DFT results

r²SCAN+rVV10 and r²SCAN run on MgGaAlTe₂Se₂ [C2] (remark: signs depend on the cell's orientation) finished: d14 coefficient = 0.2 pC/N, d16 coefficient = 4.0 pC/N, d21 coefficient = 3.8 pC/N, d22 coefficient = -1.8 pC/N, d23 coefficient = -2.3 pC/N, d25 coefficient = 2.2 pC/N
r2SCAN meta-GGA run on La₃Ge₆N₁₁ [P4bm] (remark: signs depend on the cell's orientation) finished: d15 coefficient = -9.7 pC/N, d31 coefficient = -0.6 pC/N, d33 coefficient = -5.6 pC/N